Computed values

| Compound | Space group | Case | Method | Remark | min. phonon freq. (8% compressive strain, small-supercell q-points, excl. Γ acoustic modes, imaginary if < 0) [THz] | min. phonon freq. (12% compressive strain, small-supercell q-points, excl. Γ acoustic modes, imaginary if < 0) [THz] | min. phonon freq. (18% compressive strain, small-supercell q-points, excl. Γ acoustic modes, imaginary if < 0) [THz] |
|---|---|---|---|---|---|---|---|
| CoSi2 | Fm-3m | fluorite-type structure, in compression along [111], other stresses relaxed | r2SCAN | past the first instability in r2SCAN | -2.31 | -4.37 | -6.72 |